Ge-Si hydrolysis step in acidic wet etching of SiGe (modeled by the GeH(OH)2-SiH3 cluster) with aqueous H3O⁺, reactants plus 3 explicit H2O, etchant conc. 1 M, dissociative mechanism
functional: r2SCAN-D4/SMD//B3LYP-D4
remark: this method missed its lab check; probably too high, as the hydronium must stay beside the bond; ωB97M-V's barriers for Ge and SiGe are far above those from measured etch rates
Gibbs free energy barrier at 25 °C (largest rise from the reactants or any preceding minimum): 186.8 kJ mol⁻¹
base-10 logarithm of the per-bond Eyring rate in s⁻¹ at 25 °C and an etchant concentration of 1 mol L⁻¹: -19.9

the aqueous cleavage of the Ge-N bond of GeF3-NHGe(OH)3 (a cluster model of the oxidised surface of a nitride of Ge) by HF2⁻, 3 further explicit waters, etchant at 1 mol/L, an alternative to the lowest path found, associative path
functional: PBE0-D3(BJ)/SMD//B3LYP-D4
remark: this method missed its lab check; rough, as a constrained structure stands in for a saddle
Gibbs free energy barrier at 25 °C (largest rise from the reactants or any preceding minimum): 48.1 kJ mol⁻¹

reaction of HF with Ti(OH)F2–OTi(OH)3 (model compound for TiO2) that cleaves the Ti–O linkage in aqueous solution, 1 M etchant, 3 extra explicit solvent waters, competing path to the lowest found, bond from metal to incoming group forms first
functional: ωB97M-V/SMD//B3LYP-D4
remark: this method missed its lab check; the metal has fewer neighbors than in many solids, so may react far more easily than its film; the metal may hold too few waters; ωB97M-V's barriers on metals are below measured ones; forms with a further bridge, which can be much lower, were left out
Gibbs free energy barrier at 25 °C (largest rise from the reactants or any preceding minimum): 65.6 kJ mol⁻¹

oxidation of the Ge–Sn bond in the GeSn cluster model GeF3-SnH3 by HO2⁻ in water, 3 additional explicit waters, etchant concentration 1 mol L⁻¹, via a stepwise oxidation mechanism, not the lowest route located
functional: PBE0-D3(BJ)/SMD//B3LYP-D4
remark: this method missed its lab check; rough, as a constrained structure stands in for a saddle
Gibbs free energy barrier at 25 °C (largest rise from the reactants or any preceding minimum): 58.6 kJ mol⁻¹